Simulation summary

With PBE0-D3(BJ) on r²SCAN+rVV10 geometries, we obtain for the reaction Zn-O + NH3 → Zn-NH2 + H-O of one molecule with one Zn-O bond in glassy ZnSnO3 (at one 1.92 Å bond picked for a low transition state, with the attacked Zn bonded to 4 O, and the leaving O to 2 Zn and 1 Sn at angles of 123° and 125° to the bond) (remark: barely checked against measurements; a learned potential made the glass; other bonds change too; probably about 0.2 eV too low, to judge by coupled cluster on molecules; the search is unsure in glasses with a metal; includes the molecule's move from another atom, where it may react more easily; the attacked bond doesn't fully break) an energy barrier relative to the most stable pre-reaction complex at the bond of 0.71 eV. Calculations on a surface O atom (bonded to Zr, and to Hf of the adsorbate; 0.6 Å above the adsorbate-free surface's top heavy atom) beside the adsorbed product of the step O-H* + O-Hf(NEtMe)3* → (O)2Hf(NEtMe)2* + HNEtMe (earlier: Hf(NEtMe)4 binds at O-H and loses NEtMe as HNEtMe) on OH-terminated m-ZrO2(-111) (4.5 bridging OH nm⁻²) (coverage 0.75 per nm²) with PBEsol ΔSCF on r²SCAN+rVV10 geometries (remark: its lab check passed, but had no case like this; the product may have lower forms) yield an E_B(O 1s) (adsorbate-free surface E_vac = 0, calibrated to one experimental line) of 533.76 eV and a ΔBE(O 1s) vs. the substrate peak of -1.07 eV.